{"formula": "beta-KSiH3", "xc": "r2SCAN meta-GGA", "VB1–VB2 splitting [eV]": 0.00}
{"formula": "Cs4HTeCl", "sg": "I4mm, #107", "xc": "r2SCAN+rVV10", "ab-plane effective electron mass [mₑ]": 0.39, "conduction-band effective mass along c [mₑ]": 0.69}
{"formula": "Ca2Ag3AlSn4", "sg": "P-4m2, #115", "xc": "r2SCAN meta-GGA", "volume [Å³ per atom]": 24.1}
{"formula": "C2H12Fe2N2O10P2", "sg": "P21/c, #14", "xc": "r2SCAN+U+rVV10", "C46 [GPa]": 11.0}
{"formula": "YThOsGa", "sg": "Amm2", "xc": "r2SCAN meta-GGA", "unscreened plasma frequency [eV]": 3.70, "Fermi velocity v_F (rms) [×10⁵ m/s]": 4.00, "resistivity–mean free path product (ρλ) [×10⁻¹⁶ Ω m²]": 15.8, "ħω_p,min [eV]": 2.79, "ħω_p (max) [eV]": 4.31, "ρλ along the most favorable axis [×10⁻¹⁶ Ω m²]": 11.8}
{"formula": "Ca8RhAu2", "sg": "C2/m, #12", "xc": "r2SCAN meta-GGA", "width of the hyperbolic region [eV]": 0.00, "avg. Im ε_inter for λ from 800 to 2500 nm": 27}
{"formula": "ordered ZnIn0.5Ga1.5", "sg": "C2/m, #12", "xc": "r2SCAN meta-GGA", "Zn–Zn nearest-neighbor distance [angstrom]": 2.47, "shortest Zn–Ga bond length [angstrom]": 2.56, "shortest In–Ga bond length [angstrom]": 2.72}
{"formula": "Cs2K2IrO4", "sg": "C2/m, #12", "xc": "HSE06 hybrid DFT", "calculated band gap E_g [eV]": 2.36}
{"formula": "CsSn2MoF8", "sg": "P-1", "xc": "r2SCAN+U", "electron band mass [mₑ]": 0.86}
{"formula": "Cs3Sr2UTe6", "sg": "C2/m, #12", "xc": "r2SCAN+rVV10", "electric field gradient (EFG) V_zz at strontium nuclei [×10²¹ V/m²]": 1.31, "EFG asymmetry parameter η at the Sr site": 0.37, "absolute value of the nuclear quadrupole coupling constant of strontium [MHz]": 9.64, "highest nuclear quadrupole resonance frequency of strontium [MHz]": 1.59}
{"formula": "ScGaO3", "sg": "R-3, #148", "xc": "r2SCAN meta-GGA", "average volume of scandium atoms by Bader partitioning [Å³]": 8.4, "average volume of gallium atoms by Bader partitioning [Å³]": 7.2, "average volume of oxygen atoms by Bader partitioning [Å³]": 12.5}
{"formula": "Tl2MgMnO6", "sg": "R3", "xc": "r2SCAN meta-GGA", "volume [Å³ per atom]": 11.3}